First-principles data

DFT-r2SCAN predicts that an extra O atom in amorphous W2C (in one cell, at the most stable site, with nearby atoms W 2.02, W 2.05, W 2.09, W 2.16 Å away) (remark: a most stable site has a host atom moved to another place, and a lower one may have been missed; a learned potential made the glass) has a vibrational frequency of O in the fixed host (lowest of three modes) of 373 cm⁻¹, a vibrational frequency of O in the fixed host (middle of three modes) of 516 cm⁻¹ and a vibrational frequency of O in the fixed host (highest of three modes) of 636 cm⁻¹. rev-vdW-DF2 gives O at a subsurface interstitial site of Ir(100) (1.7 O atoms/nm², most stable site up to 2.15 Å deep) (remark: the real surface reconstructs, unlike this one) a vibrational frequency of O in the fixed host (lowest of three modes) of 452 cm⁻¹, a vibrational frequency of O in the fixed host (middle of three modes) of 478 cm⁻¹ and a vibrational frequency of O in the fixed host (highest of three modes) of 501 cm⁻¹.